First-principles data

interstitial-type O defect near the interface of a monoclinic HfO₂(001) layer on non-crystalline SiO₂, 5.4 Å into the amorphous SiO2 from interface 2, bonded to 2 Si at charge 0, bonded to 2 Si at charge -2 by HSE06 (remark: one site in one model; the defect moves or rebonds away from this site; not converged with the cell's size; this method missed its lab check) → height of the 0/-2 charge-state transition level above the valence band maximum of monoclinic HfO₂ 2.16 eV, (0/-2) charge-state transition energy measured downward from the bottom of the monoclinic HfO₂ conduction band 3.52 eV, Fermi level above the amorphous SiO₂ VBM at which charge states 0 and -2 have equal formation energy 2.72 eV, conduction band minimum of amorphous SiO₂ minus the (0/-2) charge transition level 4.76 eV